DFT results

Within r2SCAN, amorphous HfO2 covered by largely disordered PtTl, with 2 interfacial O atoms per nm² (remark: a learned potential made the glass; this method failed its lab check) is found to have a Φm,eff of 5.230 eV.

Within r2SCAN, amorphous Al2O3 covered by crystalline W3Zr (remark: a learned potential made the glass; this method failed its lab check) is found to have a Φm,eff of 3.876 eV.

crystalline W3TiN4 on amorphous ZrO2 with 7 O/nm² between them was studied in r2SCAN (remark: a learned potential made the glass; this method failed its lab check), where its Φm,eff equals 4.926 eV.

amorphous HfO2 covered by AgTc was studied in r2SCAN (remark: a learned potential made the glass; this method failed a lab check: effective work function on HfO₂), where its Φm,eff equals 4.018 eV.

Within r2SCAN, amorphous Al2O3 covered by crystalline Nb3Ti, with 4.5 interfacial O atoms per nm² (remark: a learned potential made the glass; this method failed its lab check) is found to have a Φm,eff of 4.083 eV.

amorphous Al2O3 covered by largely disordered NiTa, with 7 interfacial O atoms per nm² was studied in r2SCAN (remark: a learned potential made the glass; this method failed its lab check), where its Φm,eff equals 4.274 eV.

Within r2SCAN, amorphous HfO2 covered by Co3Mg (remark: a learned potential made the glass; this method failed a lab check: effective work function on HfO₂) is found to have a Φm,eff of 3.556 eV.

Within r2SCAN, amorphous SiO2 covered by La3Au (remark: a learned potential made the glass) is found to have a Φm,eff of 3.152 eV and a vacuum work function of the separated metal slab of 2.653 eV.

amorphous ZrO2 covered by Re3Hf was studied in r2SCAN (remark: a learned potential made the glass; this method failed a lab check: effective work function on HfO₂), where its Φm,eff equals 3.870 eV.

largely disordered BeIr on amorphous Al2O3 with 4.5 O/nm² between them was studied in r2SCAN (remark: a learned potential made the glass; this method failed its lab check), where its Φm,eff equals 4.550 eV.

amorphous HfO2 covered by Co3In was studied in r2SCAN (remark: a learned potential made the glass; this method failed a lab check: effective work function on HfO₂), where its Φm,eff equals 4.028 eV.

crystalline TaAlN2 on amorphous HfO2 was studied in r2SCAN (remark: a learned potential made the glass; this method failed its lab check), where its Φm,eff equals 3.917 eV.

Within r2SCAN, amorphous ZrO2 covered by crystalline Tl, with 2 interfacial O atoms per nm² (remark: a learned potential made the glass; this method failed its lab check) is found to have a Φm,eff of 4.574 eV.

amorphous SiO2 covered by AlLu was studied in r2SCAN (remark: a learned potential made the glass), where its Φm,eff equals 3.431 eV, its vacuum work function of the separated metal slab equals 3.091 eV and its work of separation W_sep without relaxation equals 2.362 J/m^2.

amorphous ZrO2 covered by largely disordered NiZr, with 7 interfacial O atoms per nm² was studied in r2SCAN (remark: a learned potential made the glass; this method failed its lab check), where its Φm,eff equals 3.588 eV.

Within r2SCAN, amorphous HfO2 covered by GaZr (remark: a learned potential made the glass; this method failed a lab check: effective work function on HfO₂) is found to have a Φm,eff of 3.614 eV.

Within r2SCAN, amorphous ZrO2 covered by crystalline Nb3ScN4, with 7 interfacial O atoms per nm² (remark: a learned potential made the glass; this method failed its lab check) is found to have a Φm,eff of 4.704 eV.

amorphous Al2O3 covered by Cu was studied in r2SCAN (remark: a learned potential made the glass; this method failed a lab check: effective work function on HfO₂), where its Φm,eff equals 4.113 eV.

Within r2SCAN, crystalline Ta3HfN4 on amorphous Al2O3 with 4.5 O/nm² between them (remark: a learned potential made the glass; this method failed its lab check) is found to have a Φm,eff of 4.841 eV.

Within r2SCAN, amorphous Al2O3 covered by crystalline HfZrC2 (remark: a learned potential made the glass; this method failed its lab check) is found to have a Φm,eff of 4.649 eV.

crystalline NbZrN2 on amorphous HfO2 with 4.5 O/nm² between them was studied in r2SCAN (remark: a learned potential made the glass; this method failed its lab check), where its Φm,eff equals 4.584 eV.

Ga3Ag on amorphous Al2O3 was studied in r2SCAN (remark: a learned potential made the glass; this method failed a lab check: effective work function on HfO₂), where its Φm,eff equals 4.008 eV.

amorphous ZrO2 covered by Sr3Ni was studied in r2SCAN (remark: a learned potential made the glass; this method failed a lab check: effective work function on HfO₂), where its Φm,eff equals 3.536 eV.

amorphous ZrO2 covered by crystalline NiRu, with 4.5 interfacial O atoms per nm² was studied in r2SCAN (remark: a learned potential made the glass; this method failed its lab check), where its Φm,eff equals 5.026 eV.

amorphous Al2O3 covered by crystalline Hf3Nb, with 7 interfacial O atoms per nm² was studied in r2SCAN (remark: a learned potential made the glass; this method failed its lab check), where its Φm,eff equals 3.692 eV.

Within r2SCAN, amorphous Al2O3 covered by Al3Zr (remark: a learned potential made the glass; this method failed a lab check: effective work function on HfO₂) is found to have a Φm,eff of 3.727 eV.

amorphous HfO2 covered by Tl3Mg was studied in r2SCAN (remark: a learned potential made the glass; this method failed a lab check: effective work function on HfO₂), where its Φm,eff equals 3.470 eV.

Within r2SCAN, amorphous ZrO2 covered by HfV (remark: a learned potential made the glass; this method failed a lab check: effective work function on HfO₂) is found to have a Φm,eff of 3.727 eV.

Within r2SCAN, amorphous SiO2 covered by Mo3Nb (remark: a learned potential made the glass) is found to have a Φm,eff of 4.077 eV and a vacuum work function of the separated metal slab of 3.975 eV.

Within r2SCAN, Ni3W on amorphous ZrO2 (remark: a learned potential made the glass; this method failed a lab check: effective work function on HfO₂) is found to have a Φm,eff of 4.337 eV.

Within r2SCAN, amorphous ZrO2 covered by NiTl (remark: a learned potential made the glass; this method failed a lab check: effective work function on HfO₂) is found to have a Φm,eff of 3.934 eV.

amorphous HfO2 covered by crystalline MoVN2, with 4.5 interfacial O atoms per nm² was studied in r2SCAN (remark: a learned potential made the glass; this method failed its lab check), where its Φm,eff equals 5.236 eV.